Calculated properties

LiCuIn2S4 (I-4) / r2SCAN+rVV10 / modulus of elasticity in shear: 22 GPa / elastic modulus: 58 GPa
orthorhombic CPV$_{3}$ (Cmcm, no. 63) / PBEsol / modulus of elasticity in shear: 127 GPa / elastic modulus: 325 GPa
trigonal In$_{2}$Te (P$\bar{3}$m1, no. 164) / r2SCAN+rVV10 / modulus of elasticity in shear: 7 GPa / elastic modulus: 20 GPa
tetragonal AgFSSr (P4/nmm, no. 129) / r2SCAN / modulus of elasticity in shear: 32 GPa / elastic modulus: 82 GPa
triclinic O$_{3}$TaZn (P$\bar{1}$, no. 2) / r2SCAN / modulus of elasticity in shear: 48 GPa / elastic modulus: 132 GPa
orthorhombic Co$_{3}$FeMn$_{4}$ (Immm, no. 71) / r2SCAN / modulus of elasticity in shear: 94 GPa / elastic modulus: 232 GPa
rhombohedral Al$_{4}$As$_{4}$SeZn (R3m, no. 160) / r2SCAN / modulus of elasticity in shear: 42 GPa / elastic modulus: 105 GPa
monoclinic MnNb$_{8}$ (C2/m, no. 12) / r2SCAN / modulus of elasticity in shear: 39 GPa / elastic modulus: 108 GPa